First-principles data

| formula | system | functional | remark | result |
|---|---|---|---|---|
| wurtzite CoO(0001) with 5.7 bridging OH per nm² (a model of cobalt's native oxide), carrying the product of MoOF4 → MoOF3* + F* | reaction MoOF3* + H2 → MoHOF2* + HF, A = 1.40 nm², P = 10 Pa | transition-state theory on rev-vdW-DF2//r²SCAN+rVV10 | not checked against measurements; its electronic state is in doubt; the precursor's own reaction is doubtful; this method nearly closes the oxide's gap | Arrhenius activation energy of the gaseous product's desorption step, 250 °C 0.37 eV; log10 of the desorption rate constant of the gaseous product in s⁻¹ at 250 °C 12.5 |
| a-SiO2 with an OH site density of 4.1 sites/nm² | reaction [C8H17O3P]H* + Hf(NMe2)4 → [C8H17O3P]Hf(NMe2)3* + HNMe2 (Hf(NMe2)4 = tetrakis(dimethylamido)hafnium) at a full inhibitor layer of octylphosphonic acid (bound by OctPO3H2 + OH* → PC8H18O3* + H2O; 4.1 per nm²), less one molecule per cell,, A = 1.45 nm², P = 10 Pa | transition-state theory on ωB97M-V//r²SCAN+rVV10 | not checked against measurements; one patch of a glass that a learned potential made; the reference layer relaxed to a lower form; the separated products may be too high; the slab has a lower form; with estimated vibrations | Arrhenius activation energy of the gaseous product's desorption step, 250 °C 0.58 eV; log10 of the desorption rate constant of the gaseous product in s⁻¹ at 250 °C 8.9 |
| a-Ta2O5:OH (4.7 per nm²) with Ru(chd)(CO)2* from the Ru(chd)(CO)3 → Ru(chd)(CO)2* + CO step | reaction Ru(chd)(CO)2* + H2 → Ru(chd)(CO)2(H2) (which leaves the surface), A = 1.27 nm², P = 10 Pa | transition-state theory on r²SCAN+rVV10 | not checked against measurements; one patch of a glass that a learned potential made; the precursor's own reaction is doubtful; the slab has a lower form | Arrhenius activation energy of the gaseous product's desorption step, 250 °C 0.87 eV; log10 of the pre-exponential of the product desorption step in s⁻¹ at 250 °C 17.9; log10 of the desorption rate constant of the gaseous product in s⁻¹ at 250 °C 9.5 |
| bare ruthenium(0001) | reaction C4H10N* + H2 → BuNH2 + H* at a full inhibitor layer of butylamine (bound by BuNH2 → C4H10N* + ½ H2; 2.5 per nm²), A = 1.57 nm², P = 10 Pa | transition-state theory on optB88-vdW//r²SCAN+rVV10 | r2SCAN+rVV10 missed its lab check on layers' densities and losses | Arrhenius activation energy of the gaseous product's desorption step, 250 °C 1.36 eV; log10 of the desorption rate constant of the gaseous product in s⁻¹ at 250 °C 5.1 |